Simulation summary

Compound & Space group & System & Functional & Result \\
\hline
spinel ZnIn2O4 & Fd-3m & - & GGA-PBE & D$_{calc}$ 6.472 g cm⁻³; mean NN distance 2.096 Å; unit-cell parameter a 9.032 Å; mean interatomic distance between zinc and its 4 nearest neighbouring atoms 2.053 Å \\
tantalum tungsten arsenide TaWAs$_4$ & #8 & - & GGA-PBE & electronic DOS in a window of about ±0.4 eV centered on the Fermi energy 0.417 states/eV per atom \\
ordered AlP$_{0.25}$As$_{0.75}$ & #8 & (010) surface plane, 4.0 Å film & GGA-PBE & surface energy σ 0.59 J m⁻² \\
Cd$_3$S$_2$Se & #156 & Te dopant on a Se site (Te$_\text{Se}$) (site 2 of 2), 1 in 6 & HSE06@PBE & calculated largest energy gap near the Fermi level 1.329 eV; calculated highest occupied to lowest unoccupied eigenvalue gap 1.329 eV \\